Simulation summary

gallium mononitride in P6_3mc, S_N at an (a+c)-type threading mixed dislocation, Burgers vector 1/3⟨11-23⟩, line along [0001], glide plane (1-100), lowest core structure found, one defect per 10.4 Å of line by HSE06 on r2SCAN geometries (remark: the same calculation in r2SCAN missed its lab check in Si; may not be converged with the cell's size) -> dislocation binding energy of the defect with charge +1, positive if attractive 1.99 eV
molybdenum in Im-3m, tin replacing molybdenum at the pure screw (1/2)⟨111⟩ dislocation, Burgers vector 1/2⟨111⟩, line along ⟨111⟩, one defect per 8.1 Å of line by PBEsol (remark: the same calculation in r2SCAN missed its lab check in other metals) -> binding energy to the dislocation (positive = attractive) 0.58 eV
wolfram in Im-3m, Sn_W at the 71° mixed 1/2⟨111⟩ dislocation, Burgers vector 1/2⟨111⟩, line along ⟨111⟩, glide plane (110), one defect per 8.2 Å of line by PBEsol (remark: the same calculation in r2SCAN missed its lab check) -> binding energy to the dislocation (positive = attractive) 1.28 eV
elemental silicon in Fd-3m, Si vacancy at the 90° Shockley partial dislocation, Burgers vector 1/6⟨112⟩, line along ⟨110⟩, glide plane (111), core structure: glide set, with the double-period reconstruction, one defect per 15.4 Å of line by HSE06 on r2SCAN geometries (remark: the same calculation in r2SCAN missed its lab check) -> Eb to the dislocation (Eb > 0 attractive), EF − E_VBM = 0.09 eV 2.10 eV, Eb to the dislocation (Eb > 0 attractive), EF − E_VBM = 0.97 eV 1.93 eV
gallium monoarsenide in F-43m, As substituting for Ga at the Ga core of a 30° Shockley partial, Burgers vector 1/6⟨112⟩, line along ⟨110⟩, glide plane (111), core structure: glide set, with its core atoms paired along the line, one defect per 16.0 Å of line by r2SCAN (remark: this method missed its lab check in Si; includes the potential of a charged line, which depends on the cell) -> Eb to the dislocation (Eb > 0 attractive), EF − E_VBM = 0.18 eV 1.64 eV, Eb to the dislocation (Eb > 0 attractive), EF − E_VBM = 0.88 eV 1.00 eV
elemental ruthenium in P6_3/mmc, substitutional Ar solute on the Ru site at the core of a basal-slip ⟨a⟩ edge dislocation, Burgers vector 1/3⟨11-20⟩, line along ⟨1-100⟩, glide plane (0001), one defect per 9.3 Å of line by PBEsol (remark: the same calculation in r2SCAN missed its lab check in other metals) -> binding energy to the dislocation (positive = attractive) 3.58 eV
carborundum in P6_3mc, Al_Si at a 30° Si-core Shockley partial on the (0001) basal plane, 4H polytype, Burgers vector 1/3⟨1-100⟩, line along ⟨11-20⟩, glide plane (0001), core structure: glide set, with its core atoms paired along the line, one defect per 12.3 Å of line by HSE06 on r2SCAN geometries (remark: the same calculation in r2SCAN missed its lab check in Si) -> Eb to the dislocation (Eb > 0 attractive), EF − E_VBM = 0.72 eV 1.62 eV, Eb to the dislocation (Eb > 0 attractive), EF − E_VBM = 2.96 eV 0.36 eV
Rh in Fm-3m, W on Rh's site at the 1/2⟨110⟩ edge dislocation, Burgers vector 1/2⟨110⟩, line along ⟨112⟩, glide plane (111), one defect per 9.3 Å of line by r2SCAN on PBEsol geometries (remark: this method missed its lab check in other metals) -> binding energy to the dislocation (positive = attractive) 0.30 eV
copper in Fm-3m, helium interstitial at an edge dislocation with Burgers vector b = 1/2⟨110⟩, Burgers vector 1/2⟨110⟩, line along ⟨112⟩, glide plane (111), one defect per 8.7 Å of line by PBEsol (remark: the same calculation in r2SCAN missed its lab check) -> binding energy to the dislocation (positive = attractive) 0.91 eV
Ti in P63/mmc, Al on Ti's site at the prismatic ⟨a⟩ edge dislocation, Burgers vector 1/3⟨11-20⟩, line along [0001], glide plane (1-100), one defect per 9.2 Å of line by PBEsol (remark: the same calculation in r2SCAN missed its lab check in other metals) -> binding energy to the dislocation (positive = attractive) 0.06 eV
gallium monophosphide in F-43m, oxygen interstitial at the P-core Lomer edge dislocation, Burgers vector 1/2⟨110⟩, line along ⟨110⟩, glide plane (001), core structure: 5/7 ring, one defect per 15.4 Å of line by r2SCAN (remark: this method missed its lab check in Si; the crystal between the cell's cores is strongly sheared) -> Eb to the dislocation (Eb > 0 attractive), EF − E_VBM = 0.34 eV 1.35 eV, Eb to the dislocation (Eb > 0 attractive), EF − E_VBM = 1.14 eV 1.86 eV
germanium in Fd-3m, Ge-site Si impurity at the 90-degree Shockley partial dislocation, Burgers vector 1/6⟨112⟩, line along ⟨110⟩, glide plane (111), core structure: glide set, with the double-period reconstruction, one defect per 16.1 Å of line by r2SCAN (remark: this method missed its lab check in Si) -> Eb to the dislocation (Eb > 0 attractive), EF − E_VBM = 0.02 eV 0.08 eV, Eb to the dislocation (Eb > 0 attractive), EF − E_VBM = 0.24 eV 0.08 eV
elemental tantalum in Im-3m, phosphorus replacing tantalum at the pure edge (1/2)⟨111⟩ dislocation, Burgers vector 1/2⟨111⟩, line along ⟨112⟩, glide plane (110), one defect per 8.0 Å of line by r2SCAN on PBEsol geometries (remark: this method missed its lab check) -> binding energy to the dislocation (positive = attractive) 1.46 eV
aluminium nitride in P6_3mc, Ga substituting for Al at an a-type threading edge dislocation (TED), Burgers vector 1/3⟨11-20⟩, line along [0001], glide plane (1-100), core structure: 4 ring, one defect per 10.0 Å of line by HSE06 on r2SCAN geometries (remark: the same calculation in r2SCAN missed its lab check in Si; the clean core has a lower form, which was corrected for; the core shifts or is rebuilt, so it depends on the defects' spacing) -> dislocation binding energy of the defect with charge 0, positive if attractive 0.40 eV
cadmium(II) telluride in F-43m, Mg substituting for Cd at the Cd core of a 30° Shockley partial, Burgers vector 1/6⟨112⟩, line along ⟨110⟩, glide plane (111), core structure: glide set, unreconstructed, one defect per 18.5 Å of line by HSE06 on r2SCAN geometries (remark: the same calculation in r2SCAN missed its lab check in Si; only the best place tried, as it's hardly bound or is repelled) -> dislocation binding energy of the defect with charge 0, positive if attractive 0.02 eV
nickel in Fm-3m, germanium replacing nickel at the pure edge (1/2)⟨110⟩ dislocation, Burgers vector 1/2⟨110⟩, line along ⟨112⟩, glide plane (111), one defect per 8.7 Å of line by RPBE (remark: the same calculation in r2SCAN missed its lab check) -> binding energy to the dislocation (positive = attractive) 0.18 eV